Computed values

r²SCAN+rVV10 predicts that the (101) surface of CuZn2GaTe4 (I-42m) (ending in half a plane of Cu over Te, from the bulk band edges) has an ionization potential of 4.97 eV.